First-principles data

- K2AgRhH6 (space group P-3m1): PET-OMAD-S (machine-learned potential) G_Hill 13.07 GPa, VRH-averaged elastic modulus E 33.40 GPa, elastic constant C11 35.75 GPa, elastic constant C12 11.94 GPa, elastic constant C13 3.69 GPa, elastic constant C33 148.4 GPa
- TiMoPtAl (space group No. 47): EAM (force field) (remark: doubtful: it relaxed to a cell whose proportions differ from the given one's by over 8%) G_Hill 42.72 GPa, VRH-averaged elastic modulus E 116.7 GPa, Poisson's ratio from the Hill-averaged bulk and shear moduli 0.366, longitudinal sound speed in the polycrystalline material 4.645 km s⁻¹, polycrystalline transverse sound velocity 2.136 km s⁻¹, θD from the mean sound velocity 283.1 K
- K₂PdCl₄ (potassium chloropalladite) (space group No. 123): PBEsol G_Hill 8.27 GPa, VRH-averaged elastic modulus E 20.76 GPa, elastic constant C11 30.00 GPa, elastic constant C12 5.52 GPa, elastic constant C13 7.94 GPa
- MoWO6 (space group P-1): PET-OMat-S (machine-learned potential) G_Hill 30.83 GPa, VRH-averaged elastic modulus E 73.12 GPa, maximum phonon frequency at Γ (simulation cell) 982.1 cm⁻¹, mixing energy relative to WO₃ and MoO₃ in the P21/c structure 21.84 meV/atom, Poisson's ratio from the Hill-averaged bulk and shear moduli 0.186, longitudinal sound speed in the polycrystalline material 3.792 km s⁻¹
- W₂TaMo₃ (space group No. 10): EAM (force field) G_Hill 122.9 GPa, VRH-averaged elastic modulus E 320.4 GPa, Poisson's ratio from the Hill-averaged bulk and shear moduli 0.303, longitudinal sound speed in the polycrystalline material 5.500 km s⁻¹, polycrystalline transverse sound velocity 2.924 km s⁻¹, θD from the mean sound velocity 385.2 K
- AgAlTe₂ (silver aluminum ditelluride) (space group No. 115): PET-OMAD-S (machine-learned potential) G_Hill 16.33 GPa, VRH-averaged elastic modulus E 44.03 GPa, elastic constant C11 74.50 GPa, elastic constant C12 26.75 GPa, elastic constant C13 42.37 GPa, elastic constant C33 63.87 GPa
- Pb4S2SeTe (space group Cm): PET-OMAD-S (machine-learned potential) G_Hill 23.41 GPa, VRH-averaged elastic modulus E 60.42 GPa, Poisson's ratio from the Hill-averaged bulk and shear moduli 0.291, longitudinal sound speed in the polycrystalline material 3.131 km s⁻¹, polycrystalline transverse sound velocity 1.701 km s⁻¹, θD from the mean sound velocity 185.6 K
- ordered MoOBr₃.₅Cl₀.₅ (space group No. 1): HSE06+D3(BJ) G_Hill 10.07 GPa, VRH-averaged elastic modulus E 24.65 GPa, maximum phonon frequency at Γ (simulation cell) 1024 cm⁻¹, mixing energy relative to MoOCl₄ and MoOBr₄ in the I4 structure 1.749 meV/atom, Poisson's ratio from the Hill-averaged bulk and shear moduli 0.224
- Li₂CaTiO₄ (space group No. 121): MACE-MPA-0 (machine-learned potential) G_Hill 25.48 GPa, VRH-averaged elastic modulus E 68.12 GPa, elastic constant C11 191.1 GPa, elastic constant C12 45.46 GPa, elastic constant C13 57.23 GPa, elastic constant C33 55.09 GPa
- MgNb2B6 (space group P6/mmm): PET-OMat-S (machine-learned potential) G_Hill 190.1 GPa, VRH-averaged elastic modulus E 441.6 GPa, elastic constant C11 506.9 GPa, elastic constant C12 54.91 GPa, elastic constant C13 123.5 GPa, elastic constant C33 350.8 GPa
- NaMgBi (space group R-3m): PET-MAD-S 1.6 (machine-learned potential) G_Hill 17.18 GPa, VRH-averaged elastic modulus E 42.82 GPa, elastic constant C11 56.56 GPa, elastic constant C12 18.58 GPa, elastic constant C13 15.49 GPa, elastic constant C33 43.57 GPa
- Al₃P₂As (space group No. 186): PET-MAD-S 1.6+D3(BJ) (machine-learned potential) G_Hill 45.53 GPa, VRH-averaged elastic modulus E 114.7 GPa, elastic constant C11 146.0 GPa, elastic constant C12 53.73 GPa, elastic constant C13 36.03 GPa, elastic constant C33 170.2 GPa
- Ca₂IrZn₆ (space group No. 164): SevenNet-l3i5 (machine-learned potential) G_Hill 15.91 GPa, VRH-averaged elastic modulus E 43.66 GPa, elastic constant C11 79.23 GPa, elastic constant C12 38.83 GPa, elastic constant C13 47.69 GPa, elastic constant C33 88.32 GPa
- Hg3ZnSe4 (space group I-42m): Stillinger-Weber (force field) G_Hill 20.86 GPa, VRH-averaged elastic modulus E 55.56 GPa, elastic constant C11 76.47 GPa, elastic constant C12 44.19 GPa, elastic constant C13 44.54 GPa, elastic constant C33 76.46 GPa
- LaAlSeS (space group No. 6): PET-MAD-S 1.6+D3(BJ) (machine-learned potential) G_Hill 38.27 GPa, VRH-averaged elastic modulus E 94.40 GPa, maximum phonon frequency at Γ (simulation cell) 388.8 cm⁻¹, Poisson's ratio from the Hill-averaged bulk and shear moduli 0.233, longitudinal sound speed in the polycrystalline material 4.694 km s⁻¹, polycrystalline transverse sound velocity 2.768 km s⁻¹
- NaLaBi₂O₆ (space group No. 146): SevenNet-0 (machine-learned potential) G_Hill 33.04 GPa, VRH-averaged elastic modulus E 86.31 GPa, elastic constant C11 140.1 GPa, elastic constant C12 70.51 GPa, elastic constant C13 51.84 GPa, elastic constant C33 78.92 GPa